## Mo₆TaHf in Amm2
r²SCAN results
permittivity at 633 nm (ε1): -2.2
permittivity at 633 nm (ε2): 26

## RhPuAsH in P4/nmm
r²SCAN results
volume: 15 Å³/atom